Computed values

Mg4Ag2Zn3 in P-3m1 by r²SCAN -> mean Bader charge (Mg) 1.55 e, mean Bader charge (Ag) -1.67 e, mean Bader charge (Zn) -0.95 e
LiCuGa2S4 in I-4, #82 by r²SCAN -> field gradient Vzz (Li) 0.035 ×10²¹ V/m², field gradient's asymmetry (Li) 0.00, quadrupole coupling size (Li) 0.034 MHz, highest NQR line (Li) 0.017 MHz, field gradient Vzz (Cu) 1.51 ×10²¹ V/m², field gradient's asymmetry (Cu) 0.00